DFT results

Calculations on a metal with a share of the trapped electrons at an O vacancy holding one H (charge -1; with two electrons trapped on metals) in amorphous ternary oxide containing indium and gallium in a mole ratio of 1 to 1 with r2SCAN meta-GGA (remark: such values missed their lab check; a learned potential made the glass; some sites may ionize in a larger cell; some sites aren't minima in HSE06; some sites include a lasting rearrangement of the glass; most sites are probably less stable than at charge +1) yield a magnitude of the ⁷¹Ga quadrupole coupling constant C_Q, averaged over 24 sites where the metal is Ga of 22.7 MHz, a lowest absolute value of e²qQ/h (C_Q) for ⁷¹Ga among 24 such sites occupied by gallium of 12.2 MHz, a largest absolute ⁷¹Ga NQCC (C_Q) across 24 sites where that atom is Ga of 52.8 MHz, a 1σ width of the distribution of ⁷¹Ga quadrupolar coupling magnitudes C_Q over 24 sites where that atom is gallium of 8.8 MHz, a mean magnitude of the ⁷¹Ga quadrupole coupling constant C_Q over the 15 sites bonded to 3 O of 23.4 MHz and a mean magnitude of the ⁷¹Ga quadrupole coupling constant C_Q over the 6 sites bonded to 4 O of 18.3 MHz. With LAK on r2SCAN geometries, we obtain for the metal atom (of those within 4 Å) whose 1s level changes most at an O vacancy (charge +2) in melt-quenched amorphous InGaZnO4 (quench rate 3 K/ps) (remark: such values missed their lab check; a learned potential made the glass; some sites aren't minima in HSE06; most sites include a lasting rearrangement of the glass) a magnitude of the ⁷¹Ga quadrupole coupling constant C_Q, averaged over 11 sites where the metal is Ga of 39.2 MHz, a lowest absolute value of e²qQ/h (C_Q) for ⁷¹Ga among 11 such sites occupied by gallium of 10.5 MHz, a largest absolute ⁷¹Ga NQCC (C_Q) across 11 sites where that atom is Ga of 65.8 MHz, a 1σ width of the distribution of ⁷¹Ga quadrupolar coupling magnitudes C_Q over 11 sites where that atom is gallium of 20.1 MHz, a mean magnitude of the ⁷¹Ga quadrupole coupling constant C_Q over the 4 sites bonded to 3 O of 62.9 MHz and a mean magnitude of the ⁷¹Ga quadrupole coupling constant C_Q over the 5 sites bonded to 4 O of 24.7 MHz. Calculations on the nearest metal to an H on metal at an O vacancy holding two H (charge +2) in amorphous ternary oxide containing gallium and zinc in a mole ratio of 1 to 5 with HSE06 on r2SCAN geometries (remark: such values missed their lab check; a learned potential made the glass; some sites include a lasting rearrangement of the glass) yield a magnitude of the ⁷¹Ga quadrupole coupling constant C_Q, averaged over 4 sites where the metal is Ga of 10.3 MHz, a lowest absolute value of e²qQ/h (C_Q) for ⁷¹Ga among 4 such sites occupied by gallium of 7.7 MHz, a largest absolute ⁷¹Ga NQCC (C_Q) across 4 sites where that atom is Ga of 13.9 MHz and a 1σ width of the distribution of ⁷¹Ga quadrupolar coupling magnitudes C_Q over 4 sites where that atom is gallium of 2.9 MHz.